Simulation summary

- Ba2Sn3 (Immm, orthorhombic): PBEsol ρ 6.065 g cm⁻³, mean nearest-neighbour distance 3.250 Å, a 5.031 Å, lattice parameter b 6.535 Å, c 10.51 Å, Sn-site bond distance averaged over the first neighbor shell 3.051 Å
- B4N3Sb (P-6m2, hexagonal): PBE+D3(BJ) ρ 3.367 g cm⁻³, mean nearest-neighbour distance 1.726 Å, a 2.990 Å, c 13.19 Å, average Sb-site bond length (3 nearest neighbors) 1.726 Å
- Si3As4 (P6_3/m, hexagonal): PBE ρ 3.573 g cm⁻³, mean nearest-neighbour distance 2.411 Å, a 10.20 Å, c 3.958 Å, average As-site bond length (3 nearest neighbors) 2.420 Å
- 1T-titanium(IV) selenide (P-3m1, trigonal): rev-vdW-DF2 ρ 5.324 g cm⁻³, mean nearest-neighbour distance 2.555 Å, a 3.520 Å, c 5.980 Å, average Ti-site bond length (6 nearest neighbors) 2.555 Å [experiment: density 5.26 g/cm³ (hexagonal), a = 3.541, c = 5.986 Å (CdI2 type)]
- GeBi3SbS7 (P3m1): rev-vdW-DF2 ρ 5.854 g cm⁻³, mean nearest-neighbour distance 2.749 Å, a 3.976 Å, c 21.66 Å, S-site bond distance averaged over the first neighbor shell 2.824 Å
- Fe3CoMn2 (P3m1, trigonal): PBEsol ρ 9.334 g cm⁻³, mean nearest-neighbour distance 2.374 Å, a 2.435 Å, c 11.65 Å, average Mn-site bond length (12 nearest neighbors) 2.426 Å
- ZrWHf2N4 (P-3m1, trigonal): PBEsol ρ 12.58 g cm⁻³, mean nearest-neighbour distance 2.240 Å, a 3.021 Å, c 11.49 Å, average Hf-site bond length (6 nearest neighbors) 2.258 Å
- BaSrGe6 (Fm-3m, cubic): r²SCAN ρ 5.841 g cm⁻³, mean nearest-neighbour distance 3.214 Å, a 9.091 Å, average Ge-site bond length (12 nearest neighbors) 3.214 Å
- SrMgBr4 (R-3m): PBE ρ 3.889 g cm⁻³, mean nearest-neighbour distance 2.850 Å, a 5.349 Å, c 22.31 Å, Br-site bond distance averaged over the first neighbor shell 3.158 Å
- Zr2FeAu3 (R-3m, rhombohedral): PBEsol (remark: doubtful) ρ 13.31 g cm⁻³, mean nearest-neighbour distance 2.749 Å, a 5.297 Å, c 12.78 Å, average Au-site bond length (12 nearest neighbors) 2.865 Å
- CdGa2SiO6 (P-6m2, hexagonal): PBEsol ρ 5.365 g cm⁻³, mean nearest-neighbour distance 1.873 Å, a 3.290 Å, c 12.41 Å, average Ga-site bond length (6 nearest neighbors) 2.130 Å
- ScInN2 (Pmmn, orthorhombic): PBE ρ 6.340 g cm⁻³, mean nearest-neighbour distance 2.264 Å, a 3.280 Å, lattice parameter b 4.625 Å, c 6.485 Å, average In-site bond length (6 nearest neighbors) 2.340 Å
- Sc2TeSe (P3m1, trigonal): PBE+D3(BJ) ρ 5.159 g cm⁻³, mean nearest-neighbour distance 2.769 Å, a 3.844 Å, c 22.37 Å, Sc-site bond distance averaged over the first neighbor shell 2.800 Å
- NdPd2As2 (I4/mmm, tetragonal): PBE ρ 8.599 g cm⁻³, mean nearest-neighbour distance 2.692 Å, a 4.314 Å, c 10.52 Å, average Nd-site bond length (16 nearest neighbors) 3.351 Å
- BaSrGe2O6 (P4/mmm): PBE ρ 6.475 g cm⁻³, mean nearest-neighbour distance 2.103 Å, a 3.911 Å, c 7.815 Å, average Ge-site bond length (6 nearest neighbors) 1.955 Å
- SrHfO3 (strontium hafnium oxide) (Imma, orthorhombic): PBE ρ 7.504 g cm⁻³, mean nearest-neighbour distance 2.177 Å, a 5.824 Å, lattice parameter b 8.183 Å, c 5.834 Å, d_min(Hf–any atom) 2.087 Å [experiment: SrHfO3 (perovskite): density 7.74 g/cm³ (from unit-cell volume)]